| compound | case | theory | remark | initial-state O 1s binding-energy shift (relative to its element's mean in the defect-free film) [eV] | initial-state O 1s binding-energy shift (relative to the same atom without the defect) [eV] |
|---|---|---|---|---|---|
| InGaZnO4 (amorphous) | O atom (bonded to 2 In, 1 Ga and 1 Zn; 2.96 Å from the defect) at an O vacancy (charge +2; the missing O was bonded to 3 In and 1 Ga; nearest metals Ga at 2.2 Å, In at 2.2 Å, In at 2.3 Å, In at 2.6 Å and Ga at 3.4 Å) | r²SCAN | not checked against measurements; a learned potential made the glass; without the cell's charged background, about 0.2 eV higher per unit of positive charge; with the core hole its sign may differ | 0.54 | 0.16 |